Task: estimate the DFT (r2SCAN) result for V4W3 in I4/mmm, tetragonal.
Answer: formation enthalpy -0.1 eV/atom

Q: What does DFT (r2SCAN) give for SrLa3InAl7 in R3m, rhombohedral?
A: The formation enthalpy is -0.5 eV/atom.

Task: estimate the DFT (r2SCAN) result for Zr5Sn in P-62m.
Answer: formation enthalpy -0.2 eV/atom

Q: What does DFT (r2SCAN) give for Cs3LaBr6 in P21/c, monoclinic?
A: The formation enthalpy is -2.2 eV/atom.